Task: estimate the rev-vdW-DF2 result for CH3CNCH3 adsorbed on Al-terminated RuAl(100).
Answer: shortest C–Al bond length between adsorbate and surface 2.06 Å, shortest N–Al bond length between adsorbate and surface 2.00 Å, C–C bond distance in the adsorbate 1.50 Å and r_max(C–N), adsorbate-internal bonds 1.46 Å

Task: estimate the rev-vdW-DF2 result for CH3C(CH2)N(ads) on Al-terminated CuAl2(001), θ phase.
Answer: shortest C–Al bond length between adsorbate and surface 2.20 Å, shortest N–Al bond length between adsorbate and surface 1.90 Å, r_max(C–H), adsorbate-internal bonds 1.10 Å, max. C-C bond length (adsorbate) 1.51 Å and internal C-N bond length of the adsorbate 1.35 Å